zircon-type yttrium orthovanadate, gap: G0W0 | the Bethe-Salpeter equation (on r²SCAN's bands) | BSE binding energy of the lowest singlet exciton 1.254 eV | energy offset ΔE of the lowest optically bright exciton from the lowest singlet state 285 meV | splitting between the lowest singlet and the first non-dark singlet 267 meV | total oscillator strength per unit volume of the lowest-energy bright exciton 1.08 per nm³ | first bright exciton's oscillator strength in its most strongly absorbed polarisation 3.2 per nm³ | E(S_1) − E(T_1) 421.2 meV
Al₂ZnGeN₄ (Pmn2₁) | the Bethe-Salpeter equation (on r²SCAN's bands) | BSE binding energy of the lowest singlet exciton 0.154 eV | energy offset ΔE of the lowest optically bright exciton from the lowest singlet state 0.000 meV | splitting between the lowest singlet and the first non-dark singlet 0.000 meV | total oscillator strength per unit volume of the lowest-energy bright exciton 0.27 per nm³ | first bright exciton's oscillator strength in its most strongly absorbed polarisation 0.8 per nm³
Ti₅PtBa₆O₁₈ (P3m1), gap: HSE06 | the Bethe-Salpeter equation (on r²SCAN's bands) | BSE binding energy of the lowest singlet exciton 0.865 eV | splitting between the lowest singlet and the first non-dark singlet 9 meV | E(S_1) − E(T_1) 322.8 meV
AlRbI₃ (P2₁/c), gap: HSE06 | the Bethe-Salpeter equation (on r²SCAN's bands) | BSE binding energy of the lowest singlet exciton 1.116 eV | energy offset ΔE of the lowest optically bright exciton from the lowest singlet state 0.000 meV | splitting between the lowest singlet and the first non-dark singlet 0.000 meV | total oscillator strength per unit volume of the lowest-energy bright exciton 0.55 per nm³ | first bright exciton's oscillator strength in its most strongly absorbed polarisation 1.7 per nm³ | E(S_1) − E(T_1) 534.9 meV
NbSnO₄ (Cm), gap: HSE06 | the Bethe-Salpeter equation (on r²SCAN's bands) | BSE binding energy of the lowest singlet exciton 0.394 eV | splitting between the lowest singlet and the first non-dark singlet 0.000 meV | E(S_1) − E(T_1) 9.3 meV
TlTiWO5F (Ima2) | the Bethe-Salpeter equation (on r²SCAN's bands) | BSE binding energy of the lowest singlet exciton 0.945 eV | energy offset ΔE of the lowest optically bright exciton from the lowest singlet state 90 meV | splitting between the lowest singlet and the first non-dark singlet 81 meV | total oscillator strength per unit volume of the lowest-energy bright exciton 0.11 per nm³ | first bright exciton's oscillator strength in its most strongly absorbed polarisation 0.3 per nm³
RbNdTe4 (P4/nbm), gap: HSE06 | the Bethe-Salpeter equation (on r²SCAN's bands) | BSE binding energy of the lowest singlet exciton 0.103 eV | splitting between the lowest singlet and the first non-dark singlet 103 meV
WY₆O₁₂ (R3̄), gap: HSE06 | the Bethe-Salpeter equation (on r²SCAN's bands) | BSE binding energy of the lowest singlet exciton 1.179 eV | energy offset ΔE of the lowest optically bright exciton from the lowest singlet state 425 meV | splitting between the lowest singlet and the first non-dark singlet 324 meV | total oscillator strength per unit volume of the lowest-energy bright exciton 0.11 per nm³ | first bright exciton's oscillator strength in its most strongly absorbed polarisation 0.2 per nm³ | E(S_1) − E(T_1) 224.2 meV